Calculated properties

r2SCAN run on amorphous mixed oxide of indium, gallium and zinc in the atomic proportions 1:3:6, O atom (neighbours Zn at 1.88 Å (which has 4 O), Zn at 1.89 Å (4 O), Zn at 1.92 Å (3 O), Zn at 2.37 Å (4 O); 2.66 Å from the defect) at interstitial H (charge -1; as H on metal; nearest metals Zn at 1.7 Å, Zn at 1.7 Å, Zn at 3.1 Å, Zn at 3.1 Å and Zn at 3.3 Å) (remark: not checked against measurements; a learned potential made the glass; usually not the lowest form at this charge; without the cell's charged background, about 0.2 eV higher per unit of positive charge; with the core hole its sign may differ) finished: initial-state O 1s core-level binding energy shift relative to the O average in the defect-free film = -0.84 eV, O 1s binding energy shift in the initial-state approximation, relative to the same atom without the defect = -0.62 eV